- NbMo2ReS8 (Pmm2, #25), substitutional As impurity at the S site (next to 1 Mo and 2 Re), on 1 of 16 sublattice sites: r2SCAN+D3(BJ) lattice parameter along the a axis 3.205 Å, b 12.07 Å, cell length c 5.554 Å, average distance from the dopant site to its 3 nearest neighbors 2.557 Å, ΔV/V (per-atom volumes) -0.004 %